DFT results

[GGA-PBEsol] RbSe [P-6m2]: mean atomic volume = 37.1 A^3/atom
[PET-OMAD-S (machine-learned potential)] KGeH3 [R3m] (remark: without LO-TO splitting): ω_max(Γ) = 1660 cm-1